Simulation summary

Crystal	Symmetry	Functional	Volume per atom [Å^3/atom]
cubic cupric ferrite	No. 227	DFT-PBEsol	9.3
rhombohedral AuAlTe₂	No. 160	SevenNet-0 (machine-learned potential)	31.3
tetragonal Sr₂CuO₂I₂	No. 139	PBE+D3	23.6
YGaO3	R32	MACE-MPA-0+D3(BJ) (machine-learned potential)	12.3